DFT-r2SCAN gives La2Mn3Sn5 (Ibam) a formation energy of -0.4 eV atom⁻¹.

DFT-r2SCAN predicts that Zn3Mg (Pmmn) has a formation energy of -0.1 eV atom⁻¹.

DFT-r2SCAN gives InTa3P6O24 (Pc) a formation energy of -2.6 eV atom⁻¹.

r²SCAN+rVV10 predicts that C13H5ClO9Ru3 (P-1) has a formation energy of -0.5 eV atom⁻¹.

DFT-r2SCAN gives AgInGeS3 (Cmcm) a formation energy of -0.4 eV atom⁻¹.

DFT-r2SCAN gives Ga4Pt3Ca2Ge (P-4m2) a formation energy of -0.8 eV atom⁻¹.

DFT-r2SCAN predicts that BiSnMg4 (C2/c) has a formation energy of -0.1 eV atom⁻¹.

DFT-r2SCAN gives Al4Pt3Ni (R3) a formation energy of -1.0 eV atom⁻¹.

r²SCAN+rVV10 gives La4GeAsTe2 (P2/m) a formation energy of -1.7 eV atom⁻¹.

DFT-r2SCAN gives CrMoSc2 (P4mm) a formation energy of 0.2 eV atom⁻¹.

r²SCAN+rVV10 predicts that CaCs6Cl8 (R-3) has a formation energy of -2.4 eV atom⁻¹.

r²SCAN+rVV10 predicts that La6As3Te2Se (C2/m) has a formation energy of -2.0 eV atom⁻¹.